{"compound": "MnTaO4", "space_group": "I41md", "system": "neutral V_Ta center, Ta-rich", "method": "r2SCAN", "formation energy E_f [eV]": 10.8}
{"compound": "Ge3TeSe2", "space_group": "P3m1", "system": "neutral V_Te center, Te-rich", "method": "r²SCAN+rVV10", "formation energy E_f [eV]": 1.9}